DFT results

## amorphous Si32.4Mg4.4O51.2N12
r2SCAN+rVV10 results
remark: a learned potential made the glass
dens.: 2.522 g cm⁻³
E: 94.5 GPa
mean coordination of the cations: 4.01
bond length (mean): 1.699 Å
energy of formation: -2.53 eV atom⁻¹

## amorphous germanium-antimony-tellurium-selenium (23 at.% Ge, 23 at.% Sb, 25 at.% Te and 29 at.% Se)
r2SCAN with HSE06's shift results
remark: a learned potential made the glass
n (λ = 1550 nm): 4.037

## amorphous Ti25Te8.3O66.7
r2SCAN with HSE06's shift results
remark: a learned potential made the glass
theoretical Tauc gap: 3.79 eV
n (λ = 633 nm): 2.326

## amorphous SiC:H (37 at.% Si, 29 at.% C and 34 at.% H, 2.131 g/cc)
r2SCAN with HSE06's shift results
remark: a learned potential made the glass; this method failed a lab check: refractive index
n (λ = 633 nm): 2.332

## amorphous La27.3Si8.5Hf6.8O28.7N28.7
r2SCAN with HSE06's shift results
remark: a learned potential made the glass
theoretical Tauc gap: 3.26 eV
n (λ = 633 nm): 2.328

## amorphous Al35.3Hf3.9O60.8
r²SCAN results
remark: a learned potential made the glass
static dielectric constant: 9.38

## amorphous Ba17.6Te21.6O60.8
r2SCAN with HSE06's shift results
remark: a learned potential made the glass
theoretical Tauc gap: 3.88 eV
n (λ = 633 nm): 1.900

## amorphous Ti20.6Nb7.9La4.3O67.3
r2SCAN with HSE06's shift results
remark: a learned potential made the glass
theoretical Tauc gap: 4.16 eV
n (λ = 633 nm): 2.288

## amorphous In12.6Zn12.3Sn9.5Zr5.1O60.5
r2SCAN with HSE06's shift results
remark: a learned potential made the glass
n (λ = 633 nm): 2.098

## amorphous Al21Ti10.7Hf5.2O63.2
r2SCAN with HSE06's shift results
remark: a learned potential made the glass
theoretical Tauc gap: 4.28 eV
n (λ = 633 nm): 1.998

## amorphous Si26.9Ca9.2B2.3O51.7N9.9
r2SCAN with HSE06's shift results
remark: a learned potential made the glass
theoretical Tauc gap: 5.77 eV
n (λ = 633 nm): 1.615

## amorphous La18.9Si14.8Al3.3O63
r2SCAN+rVV10 results
remark: a learned potential made the glass
dens.: 4.763 g cm⁻³
E: 82.7 GPa
mean coordination of the cations: 5.77
bond length (mean): 2.229 Å
energy of formation: -3.45 eV atom⁻¹

## amorphous Si23La12.4O64.6
r2SCAN with HSE06's shift results
remark: a learned potential made the glass
n (λ = 633 nm): 1.712

## amorphous Hf23.8Si7.6Nb1.7O66.9
r²SCAN results
remark: a learned potential made the glass
static dielectric constant: 13.8

## amorphous Si19.8B10.7Na9.1O60.3
r²SCAN results
remark: a learned potential made the glass
static dielectric constant: 4.84

## amorphous Pb8.3Te27.8O63.9
r2SCAN+rVV10 results
remark: a learned potential made the glass
dens.: 6.182 g cm⁻³
E: 30.6 GPa
mean coordination of the cations: 4.39
bond length (mean): 2.135 Å
energy of formation: -1.14 eV atom⁻¹

## amorphous Hf23.3Ti7.7Si2.3O66.7
r2SCAN+rVV10 results
remark: a learned potential made the glass
dens.: 7.767 g cm⁻³
E: 131 GPa
mean coordination of the cations: 6.05
bond length (mean): 2.049 Å
energy of formation: -3.57 eV atom⁻¹

## amorphous Si33.5Mg8.9O20.7N36.8
r2SCAN with HSE06's shift results
remark: a learned potential made the glass
theoretical Tauc gap: 5.16 eV
n (λ = 633 nm): 1.865

## amorphous Si61H39 at 2.115 g/cm³
r2SCAN+rVV10 results
remark: a learned potential made the glass
E: 76.9 GPa
mean coordination number: 4.01
bond length (mean): 2.323 Å
energy of formation: 0.214 eV atom⁻¹
hydrostatic pressure: 5.1 GPa

## amorphous Ta14.6Nb14O71.4
r2SCAN+rVV10 results
remark: a learned potential made the glass
dens.: 5.704 g cm⁻³
E: 80.4 GPa
mean coordination of the cations: 5.68
bond length (mean): 1.959 Å
energy of formation: -2.93 eV atom⁻¹

## amorphous As10Se77Te13
r2SCAN with HSE06's shift results
remark: a learned potential made the glass; this method failed a lab check: Tauc gap, between like materials
theoretical Tauc gap: 1.18 eV

## amorphous Si12.4B11.4P9.7O66.4
r2SCAN+rVV10 results
remark: a learned potential made the glass
dens.: 2.294 g cm⁻³
E: 51.0 GPa
mean coordination of the cations: 3.74
bond length (mean): 1.528 Å
energy of formation: -2.60 eV atom⁻¹

## amorphous gallium-silicon-tellurium (30 at.% Ga, 11 at.% Si and 59 at.% Te)
r2SCAN with HSE06's shift results
remark: a learned potential made the glass
n (λ = 1550 nm): 3.085

## amorphous iron-hafnium-cobalt-silicon (65 at.% Fe, 20 at.% Hf, 9 at.% Co and 6 at.% Si)
r²SCAN results
remark: a learned potential made the glass
dens.: 9.603 g cm⁻³
mean coordination number: 12.4
bond length (mean): 2.684 Å
energy of formation: -0.0418 eV atom⁻¹

## amorphous Zn14.8Mg13.5In13Hf3.6O55.1
r2SCAN with HSE06's shift results
remark: a learned potential made the glass
n (λ = 633 nm): 1.976

## amorphous Nb32Al7Te61 oxide
r2SCAN+rVV10 results
remark: a learned potential made the glass
dens.: 5.131 g cm⁻³
E: 57.8 GPa
mean coordination of the cations: 4.52
bond length (mean): 1.951 Å
energy of formation: -1.84 eV atom⁻¹

## amorphous germanium-antimony-sulfur (11 at.% Ge, 11 at.% Sb and 78 at.% S)
r2SCAN+rVV10 results
remark: a learned potential made the glass
dens.: 2.777 g cm⁻³
E: 11.9 GPa
mean coordination number: 2.35
bond length (mean): 2.252 Å
energy of formation: -0.102 eV atom⁻¹

## amorphous Zn70In30 oxide
r²SCAN results
remark: a learned potential made the glass
static dielectric constant: 13.1

## amorphous germanium-silicon-sulfur (29 at.% Ge, 12 at.% Si and 59 at.% S)
r2SCAN with HSE06's shift results
remark: a learned potential made the glass
n (λ = 1550 nm): 2.390

## amorphous Hf34.3Al2.2O47N16.5
r2SCAN with HSE06's shift results
remark: a learned potential made the glass
theoretical Tauc gap: 3.88 eV
n (λ = 633 nm): 2.267

## amorphous In23Ga8.5Zn5.2Hf3.6O59.7
r2SCAN+rVV10 results
remark: a learned potential made the glass
dens.: 6.716 g cm⁻³
E: 113 GPa
mean coordination of the cations: 5.28
bond length (mean): 2.085 Å
energy of formation: -2.02 eV atom⁻¹

## amorphous gallium-silicon-tellurium (15 at.% Ga, 13 at.% Si and 72 at.% Te)
r2SCAN+rVV10 results
remark: a learned potential made the glass
dens.: 5.060 g cm⁻³
E: 21.6 GPa
mean coordination number: 2.78
bond length (mean): 2.645 Å
energy of formation: -0.0787 eV atom⁻¹